When a V_{Ba}^× center in NaCl-type barium monosulfide (simulation box of 32 atoms) is calculated with DFT-PBEsol (remark: doubtful), the total spin moment per cell is 0.250 Bohr magnetons and the largest atomic spin magnetic moment is 0.035 Bohr magnetons. When a Te_{Cl} center in tetragonal YAgCs2Cl6 (No. 139) (site fraction 1/18) is calculated with DFT-PBEsol, the total spin moment per cell is 1.001 Bohr magnetons and the largest atomic spin magnetic moment is 0.408 Bohr magnetons. When a Hg_{Al} center (4-fold site) in rhombohedral MgAl2O4 (magnesium aluminium oxide) (No. 160) (site fraction 1/8) is calculated with DFT (LDA), the total spin moment per cell is 1 Bohr magnetons and the largest atomic spin magnetic moment is 0.221 Bohr magnetons. When Br substituting for Se in Th2N2Se (I4/mmm) (1 in 5) is calculated with DFT-PBEsol (remark: doubtful), the total spin moment per cell is 0.130 Bohr magnetons and the largest atomic spin magnetic moment is 0.003 Bohr magnetons.